Simulation summary

| formula | symmetry | system | functional | result |
|---|---|---|---|---|
| In3Ga2N5 | I-4m2 | - | HSE | calculated band gap 1.15 eV |
| PdNaCsH2 | No. 107 | -1.5% isotropic strain within the (001) plane | r2SCAN+D3(BJ)-ATM | calculated smallest direct gap 1.120 eV |
| Ir2TaMg | No. 139 | - | GGA-PBEsol | formation energy -0.56 eV per atom |
| Zr3Te | No. 123 | - | r²SCAN | density 6.538 g/cm³; mean distance to the nearest neighbour 2.934 Å; lattice constant a 4.149 Å; lattice constant c 5.921 Å; mean distance from the Zr site to its 6 nearest neighbours 2.943 Å |
| Al7PSb6 | No. 119 | - | PET-OMAD-S (machine-learned potential) | bulk modulus 55 GPa |
| CoTi2 | No. 140 | lattice fixed to that of Zr2Co | GGA-PBEsol | density of states within about 0.2 eV of the Fermi level 1.432 states/eV per atom |
| NbIr5 | Cmmm | - | HSE | volume 14.4 Å³ per atom |
| Zn4HgSSe4 | No. 160 | - | PET-OMat-S (machine-learned potential) | volume 24.2 Å³ per atom |